{"compound": "wurtzite AlN", "space_group": "P63mc", "system": "P on Al's site, charge +1, spin 1/2, about Cs symmetry, nucleus: N with 1 P at 1.75 Å and 3 Al at 1.93 to 1.96 Å, 1.75 Å from the atom with the most spin", "method": "r2SCAN on HSE06 geometries", "remark": "this charge is never the stable one", "¹⁴N nuclear quadrupole coupling constant [MHz]": 2.33, "site spin magnetisation (Voronoi-cell integration) [electrons]": 0.088}